formula & symmetry & system & theory & remark & result \\
\hline
wurtzite AlN & P63mc & Mg on Al's site next to Zn on Al's site, charge -1, spin 1/2, about Cs symmetry, nucleus: N with 2 Al at 1.86 Å, 1 Mg at 2.05 Å and 1 Zn at 2.11 Å, with the most spin & r2SCAN on HSE06 geometries & in a test radical the isotropic part was over 25% off the all-electron value & ¹⁴N Fermi contact hyperfine constant 32.6 MHz; ¹⁴N anisotropic hyperfine constant b (A∥ = a + 2b) 27.8 MHz \\
GaN & - & Cd-Ga pair (Cd_{Ga}–Gaᵢ), charge +1, spin 1/2, about Cs symmetry, nucleus: N with 4 Ga at 1.94 to 1.97 Å, 2.79 Å from the atom with the most spin & DD-PBE0 on HSE06 geometries & this charge is never the stable one & ¹⁴N Fermi contact hyperfine constant 28.5 MHz; ¹⁴N anisotropic hyperfine constant b (A∥ = a + 2b) 2.94 MHz; ¹⁴N quadrupole coupling constant e²qQ/h 0.62 MHz; site spin magnetisation (Voronoi-cell integration) 0.064 electrons \\
β-N₄Si₃ & - & C-Ge pair (C_{Si}–Ge_{Si}), charge +1, spin 1/2, about C1 symmetry, nucleus: N with 3 Si at 1.74 to 1.75 Å, 2.79 Å from the atom with the most spin & r2SCAN on HSE06 geometries & in a test radical the isotropic part was over 25% off the all-electron value & ¹⁴N Fermi contact hyperfine constant 7.59 MHz; ¹⁴N anisotropic hyperfine constant b (A∥ = a + 2b) 4.13 MHz \\
h-BN & P6₃/mmc & Al-Al pair (Al_{B}–Al_{B}), at the measured lattice, charge +1, spin 1/2, about C2 symmetry, nucleus: N with 3 B at 1.43 to 1.47 Å, 2.42 Å from the atom with the most spin, mean of 2 alike & PBEsol on HSE06 geometries & - & ¹⁴N Fermi contact hyperfine constant 2.73 MHz; ¹⁴N anisotropic hyperfine constant b (A∥ = a + 2b) 1.71 MHz; ¹⁴N quadrupole coupling constant e²qQ/h 0.53 MHz; site spin magnetisation (Voronoi-cell integration) 0.026 electrons \\